SnSO5 in Pnma by SevenNet-0 (machine-learned potential) -> lowest optical phonon frequency at Γ (imaginary shown as negative) -146.2 cm⁻¹
tetragonal Cs2PdI6 in I4/mmm, biaxially strained by +1% in the (001) plane by PBEsol -> lattice strain perpendicular to the (001) planes -0.205 %
monoclinic SnGe7Se5Te3 in Pm, biaxially strained by +1.5% in the (001) plane by rev-vdW-DF2 -> maximum distance from Se to its first-shell neighbors 2.774 Å, lattice strain perpendicular to the (001) planes -0.647 %
W4S5Se3 in Pm, Pm order with 40% unlike pairs by MACE-MPA-0+D3(BJ) (machine-learned potential) -> formation energy from the elements -0.8 eV/atom
trigonal GeSi5 in P3m1, biaxially strained by +1.5% in the (0001) plane by PET-OMat-S (machine-learned potential) -> lowest optical phonon frequency at Γ (imaginary shown as negative) 87.28 cm⁻¹
trigonal BaMg2P2 in P-3m1 by r2SCAN -> calculated minimum direct energy gap 2.053 eV
BiBr in C2/m by LDA -> directionally averaged hole effective mass (harmonic mean) 0.350 m₀
ordered W0.5Mo0.5S2, 2D slab by PBE -> ionization energy 5.8 eV